vdW-DF-cx gives MoWRe2S4Te4 in Cm (remark: doubtful: it includes the strain energy of another functional's geometry) an energy of mixing ΔE_mix (reference states: MoReS2Te2 and WReS2Te2, both in space group Cm) of 0.694 meV/atom.